DFT results

| Formula | Space group | System | Method | Remark | Result |
|---|---|---|---|---|---|
| Cs4O4Ru (001) surface | I4/m | 5.9 Å thick film | GGA-PBEsol | not the ground state | electron affinity 1.32 eV |
| LaMnO6Sb | P312 | - | SevenNet-l3i5 (machine-learned potential) | - | elastic constant C44 47.63 GPa; Poisson's ratio (Hill average) 0.333; longitudinal speed of sound in a polycrystal 5.921 km/s; transverse speed of sound in a polycrystal 2.966 km/s; elastic Debye temperature 414.8 K |